Calculated properties

zinc-blende SiC, $\mathrm{Fe_{C}}$ center, q = +2, 2S = 2, relaxed to a structure like Fe_i + adjacent vacancy by r²SCAN + T-matrix (remark: not checked against measurements; the defect's scattering is probably a little low; a charged defect's resonance can depend on the cell's size; leaves out scattering by the defect's spin or reorientation) -> lowest resonant phonon-scattering frequency (sharp or broad, from the scattering phase shifts) 4.0 THz